Computed values

| compound | system | method | remark | result |
|---|---|---|---|---|
| Si dangling bond (backed by three N) with P in place of the Si near the interface of Si3N4 on the polar faces of GaN | 1.0 Å deep in a-Si3N4 on N-face GaN (000-1), interface 2 | TASK | one site in one model; one charge is only metastable; the glass itself may hold the carrier; the same calculation in HSE06 missed its lab check | transition level above valence band of GaN (-1/-2) 3.69 eV |
| Ga vacancy near the interface of Al2O3 on GaN(0001) | GaN side of interface 1, the Ga-face (0001) of GaN facing Al2O3, 3.4 Å in, 4 N neighbours | TASK | one site in one model; a metastable level in HSE06; the same calculation in HSE06 missed its lab check | transition level above valence band of GaN (0/-1) 1.00 eV; transition level above valence band of GaN (-1/-2) 1.31 eV |
| interstitial H near the interface of SiO2 on the polar faces of GaN | 4.8 Å into the GaN from interface 2, the N face, (000-1), of GaN against SiO2, bonded to 1 N at charge +1, bonded to 3 Ga at charge -1 | HSE06 | one site in one model; this method missed its lab check | transition level above valence band of GaN (+1/-1) 2.83 eV; transition level below conduction band of GaN (+1/-1) 0.38 eV; transition level above valence band of amorphous SiO2 (+1/-1) 3.90 eV; transition level below conduction band of amorphous SiO2 (+1/-1) 3.57 eV |
| N-vacancy defect near the interface of pseudomorphically strained Al0.25Ga0.75N on GaN(0001) | 3.5 Å into the Al0.25Ga0.75N from interface 1, the Ga-face (0001) of GaN against Al0.25Ga0.75N, site bonded to 1 Al + 3 Ga | HISS | one site in one model; the same calculation in HSE06 missed its lab check | transition level above valence band of GaN (+3/+1) 1.05 eV; transition level above valence band of GaN (+1/0) 3.75 eV; transition level above valence band of GaN (0/-1) 3.91 eV |